1. amorphous Ga-Zn mixed oxide with a molar Ga-to-Zn ratio of 5:1, O atom (bonded to 3 Ga; 2.71 Å from the defect) at an O vacancy with one H 2.4 Å away (charge -1; as H on metal; the missing O was bonded to 2 Ga and 1 Zn; the metals nearest to the vacant site are Ga at 1.5 Å, Zn at 1.7 Å, Ga at 2.1 Å, Ga at 2.6 Å and Ga at 2.9 Å): DFT-r2SCAN (remark: such values missed their lab check; a learned potential made the glass; metals trap two of the electrons) C_Q (e²qQ/h) of ¹⁷O 6.26 MHz, EFG asymmetry parameter η 0.45
2. bare (100) face of MgO, C atom (bonded to O and Mo; one of 5 alike) of intact adsorbed Mo(CO)6, adsorbed at a surface density of 0.71 × 10¹⁴ per cm²: r2SCAN on r2SCAN+rVV10 geometries (remark: a bond of the surface opens) Bader effective charge of carbon in the ground state 0.79 e, spread of the C 1s initial-state shifts across like atoms (highest minus lowest) 0.35 eV
3. 4H-SiC, Si–Ti complex (Si_C–Ti_Si), 4H polytype, charge -1, spin 1/2, on the quasi-cubic site of C and the quasi-cubic site of Si, about Cs symmetry, nucleus: Si with 3 Si at 2.17 Å and 1 Ti at 2.35 Å, part of the defect, 2.35 Å from the atom with the most spin: r2SCAN on HSE06 geometries (remark: a mean over unlike nuclei or directions) ∫(ρ↑ − ρ↓) dV over the atom's Voronoi cell 0.012 electrons
4. substitutional Re on the Cu site in amorphous Cu₅₀Ta₅₀, averaged over sites: PBEsol on r2SCAN geometries (remark: not checked against measurements; a learned potential made the glass; only 2 sites gave a value; sites were chosen for an easy hop of the host's atom) attractive interaction energy with a neighbouring Cu vacancy (negative if repulsive) 0.04 eV, Em (hop into adjacent Cu vacancy) 0.74 eV
5. amorphous In-Zn mixed oxide with a molar In-to-Zn ratio of 1:5, O atom (bonded to 4 Zn at 1.94 to 2.03 Å) (the lower in coupling of 2 such), quenched sample no. 5, free of defects: r2SCAN with semicore states (remark: such values missed their lab check; a learned potential made the glass) C_Q (e²qQ/h) of ¹⁷O -1.78 MHz
6. amorphous In-Ga mixed oxide with a molar In-to-Ga ratio of 1:5, O atom (bonded to 2 In and 2 Ga; 2.69 Å from the defect) at an O vacancy holding two H (charge +2; as one H on metal and a hydroxyl; the missing O was bonded to 3 Ga; nearest metals Ga at 1.9 Å, Ga at 2.2 Å, Ga at 2.3 Å, In at 3.5 Å and Ga at 3.7 Å): DFT-r2SCAN (remark: such values missed their lab check; a learned potential made the glass) C_Q (e²qQ/h) of ¹⁷O -1.95 MHz, EFG asymmetry parameter η 0.78
7. gas-phase product complex Sn(N(CH₃)₂)Cl₃·Al(N(CH₃)₂)2Cl from the ligand exchange SnCl₄ + Al(N(CH₃)₂)3, total electron spin 0: ωB97X-D3(BJ) Al-Cl bond distance (bond that forms during the reaction) 2.12 Å, Al-Cl Mayer bond order (bond formed by the reaction) 1.17
8. Al (space group Fm-3m), Cu migration by the vacancy mechanism, on Al's site, paired with a vacancy of Al: DFT-r2SCAN magnetic moment of Cu in the lowest-energy state 0 μB, relaxation volume Ω_rel of the lowest-energy state -9.7 Å³, d_min(Cu-Al) in the lowest-energy configuration 2.71 Å
9. amorphous In-Zn mixed oxide with a molar In-to-Zn ratio of 1:2, O atom (bonded to 2 In and 1 Zn; 2.90 Å from the defect) at an O vacancy with one H 2.4 Å away (charge -1; as H on metal; the missing O was bonded to 2 In and 2 Zn; the metals nearest to the vacant site are In at 1.8 Å, Zn at 2.2 Å, In at 2.4 Å, Zn at 2.4 Å and Zn at 3.5 Å): DFT-r2SCAN (remark: not checked against measurements; a learned potential made the glass; it may ionize in a larger cell; metals trap two of the electrons, and in HSE06 such forms are almost never as stable as charge +1; without the cell's charged background, about 0.2 eV higher per unit of positive charge; with the core hole its sign may differ) O 1s BE shift (initial state only) vs. mean O BE of the defect-free film 0.25 eV, O 1s binding energy shift without final-state effects, relative to the same atom in the absence of the defect -0.14 eV
10. interstitial H near the interface of GeO2 on Ge(001), 0.3 Å into the amorphous GeO2 from interface 2, bonded to 1 O at charge +1, bonded to 1 O at charge -1: DFT-HSE06 (remark: one site in one model) net spin polarization N↑ − N↓ in charge state +1 0.00 μB, nearest-neighbor distance of the H atom, to O, charge state +1 0.994 Å, q_IAO(H), charge state +1 0.40 e
11. gaseous Ga(hfac)3, from the crystal with space group P21/c, 4 formula units per primitive cell, hypothetical packing copied from the Cr analogue: rev-vdW-DF2 lowest normal-mode frequency (harmonic) 7 cm⁻¹
12. β-Ga2O3 (space group C2/m), Be on Ga's site next to C on O's site, charge 0, spin 1/2, on the Ga site with 4 O at a mean 1.84 Å and the O site with 3 Ga at a mean 1.87 Å, about C1 symmetry, nucleus: Ga with 4 O at 1.83 to 1.87 Å, 4.75 Å from the atom with the most spin: DFT-HSE06 (remark: this charge is never the stable one) ⁶⁹Ga quadrupolar coupling constant CQ 19.6 MHz, EFG asymmetry parameter η 0.18, ∫(ρ↑ − ρ↓) dV over the atom's Voronoi cell 0.002 electrons, s contribution to the site's PAW-sphere spin magnetisation 0.001 electrons, p-projected spin magnetization within the atom's PAW sphere 0.002 electrons, d-orbital spin population in the atom's PAW sphere 0.001 electrons